DFT results

W$_2$CrOsO$_{12}$ (Imm2, No. 44)
functional: GGA-PBE
theoretical band gap: 0.00 eV

GeSi$_8$C (Imm2, No. 44), sheared by +3.38% between the [010] and [100] axes
functional: GGA-PBE
theoretical band gap: 0.00 eV